Calculated properties

[DFT-PBEsol] Ba2AgAuO4 in C2/m (remark: without LO-TO splitting): top zone-centre optical mode = 578 cm-1
[DFT-PBEsol] ScPd2Zn3 in P4mm (remark: without LO-TO splitting): top zone-centre optical mode = 239 cm-1